Q: What does DFT (r2SCAN) give for Y$_3$MgSn$_2$ (P4/mmm)?
A: The magnetization M is 0.02 μ_B/atom.

Q: What does DFT (r2SCAN) give for SrY$_2$BiSe$_6$ (Pc)?
A: The magnetization M is 0.00 μ_B/atom.

Task: estimate the r²SCAN+U+rVV10 result for NiSbO(PO4) (P212121).
Answer: magnetization M 0.00 μ_B/atom

Q: What does r²SCAN+rVV10 give for Pt$_3$InAs$_5$ (P-3)?
A: The magnetization M is 0.00 μ_B/atom.

Task: estimate the r²SCAN+rVV10 result for Ti$_2$Au$_5$As$_2$ (Cm).
Answer: magnetization M 0.00 μ_B/atom

Q: What does r²SCAN+rVV10 give for Y2GaP3 (Pnma)?
A: The magnetization M is 0.00 μ_B/atom.

Q: What does DFT (r2SCAN) give for Ra$_2$LaTaO$_6$ (R-3)?
A: The magnetization M is 0.00 μ_B/atom.

Q: What does r²SCAN+U+rVV10 give for FeNbO$_2$F$_4$ (P-3) (remark: the magnetic order is undecided)?
A: The magnetization M is 0.21 μ_B/atom.

Q: What does r²SCAN+rVV10 give for Ti$_4$Te$_5$ (P2$_1$/m) (remark: the magnetic order is undecided)?
A: The magnetization M is 0.22 μ_B/atom.

Q: What does DFT (r2SCAN) give for Sn$_5$Si (P2/m)?
A: The magnetization M is 0.00 μ_B/atom.

Task: estimate the r²SCAN+U result for Sr$_3$NiO$_4$ (Pnnm).
Answer: magnetization M 0.00 μ_B/atom

Task: estimate the DFT (r2SCAN) result for TlCu$_3$Ti$_2$S$_5$ (P-6m2) (remark: the magnetic order is undecided).
Answer: magnetization M 0.21 μ_B/atom

Q: What does DFT (r2SCAN) give for Zr4C3 (C2/c)?
A: The magnetization M is 0.00 μ_B/atom.

Q: What does r²SCAN+rVV10 give for Al2SiO5 (Pnnm)?
A: The magnetization M is 0.00 μ_B/atom.

Task: estimate the DFT (r2SCAN) result for Hf$_6$CrMn$_3$Ga$_2$N$_2$ (Imma) (remark: the magnetic order is undecided).
Answer: magnetization M 0.00 μ_B/atom

Task: estimate the DFT (r2SCAN) result for Ga$_5$C (I-4m2).
Answer: magnetization M 0.00 μ_B/atom

Task: estimate the DFT (r2SCAN) result for Ca$_4$AuSb$_3$ (P2$_1$/m).
Answer: magnetization M 0.00 μ_B/atom

Q: What does DFT (r2SCAN) give for NbOF (P2$_1$/c)?
A: The magnetization M is 0.00 μ_B/atom.

Q: What does r²SCAN+rVV10 give for CuCoAuSe$_3$ (P2$_1$/m)?
A: The magnetization M is 0.00 μ_B/atom.

Task: estimate the DFT (r2SCAN) result for Ba$_3$HfO$_5$ (P2$_1$/m).
Answer: magnetization M 0.00 μ_B/atom

Q: What does r²SCAN+U give for Ag$_2$HfVO$_5$ (P4/nmm)?
A: The magnetization M is 0.02 μ_B/atom.

Task: estimate the hybrid DFT (HSE06) result for Ca2TcSiO6 (P21/c).
Answer: magnetization M 0.00 μ_B/atom

Task: estimate the r²SCAN+rVV10 result for NbSn$_2$Bi (Fmmm).
Answer: magnetization M 0.00 μ_B/atom

Q: What does DFT (r2SCAN) give for Mn$_4$Si$_2$B (I4/mmm)?
A: The magnetization M is 0.00 μ_B/atom.

Q: What does DFT (r2SCAN) give for MgRu (C2)?
A: The magnetization M is 0.00 μ_B/atom.

Q: What does DFT (r2SCAN) give for W3Re5C8 (P-6m2)?
A: The magnetization M is 0.00 μ_B/atom.

Task: estimate the r²SCAN+rVV10 result for ThOTe (P4/nmm).
Answer: magnetization M 0.00 μ_B/atom

Q: What does DFT (r2SCAN) give for U3N5 (P-1) (remark: the magnetic order is undecided)?
A: The magnetization M is 0.38 μ_B/atom.

Task: estimate the DFT (r2SCAN) result for Ca4AgO5 (I4/m).
Answer: magnetization M 0.00 μ_B/atom

Task: estimate the r²SCAN+rVV10 result for Mn3CoSb5 (P63mc) (remark: the magnetic order is undecided).
Answer: magnetization M 0.00 μ_B/atom

Task: estimate the DFT (r2SCAN) result for InZr2TiN5 (P63/mmc).
Answer: magnetization M 0.00 μ_B/atom

Q: What does DFT (r2SCAN) give for Mn3Si (Pm-3m)?
A: The magnetization M is 0.39 μ_B/atom.